1. MgS2O7 in P-1, N replacing O (N_O), 2i site at (0.22, 0.52, 0.86): HSE06 (-1/0) thermodynamic transition level above the valence band edge 2.86 eV, (-1/0) thermodynamic transition level below the conduction band edge 5.00 eV
2. Al4SnSe7 in Pc, antisite Se on the Sn sublattice (Se_Sn): DD-RSH-CAM (remark: further charges may be stable) (+1/+2) thermodynamic transition level above the valence band edge 0.58 eV, (+1/+2) thermodynamic transition level below the conduction band edge 3.07 eV, (0/+1) thermodynamic transition level above the valence band edge 0.91 eV, (0/+1) thermodynamic transition level below the conduction band edge 2.74 eV, (-2/0) thermodynamic transition level above the valence band edge 1.78 eV, (-2/0) thermodynamic transition level below the conduction band edge 1.87 eV
3. GaAl2N3 in Cm, N interstitial (N_i): HSE06 (remark: further charges may be stable) (+2/+3) thermodynamic transition level above the valence band edge 0.22 eV, (+2/+3) thermodynamic transition level below the conduction band edge 4.47 eV, (+1/+2) thermodynamic transition level above the valence band edge 0.44 eV, (+1/+2) thermodynamic transition level below the conduction band edge 4.25 eV, (0/+1) thermodynamic transition level above the valence band edge 2.07 eV, (0/+1) thermodynamic transition level below the conduction band edge 2.61 eV
4. β-Ga2O3, N at an interstitial site (N_i): DD-RSH-CAM (remark: further charges may be stable) (+1/+3) thermodynamic transition level above the valence band edge 2.67 eV, (+1/+3) thermodynamic transition level below the conduction band edge 3.06 eV, (0/+1) thermodynamic transition level above the valence band edge 3.25 eV, (0/+1) thermodynamic transition level below the conduction band edge 2.48 eV, (-3/0) thermodynamic transition level above the valence band edge 5.49 eV, (-3/0) thermodynamic transition level below the conduction band edge 0.24 eV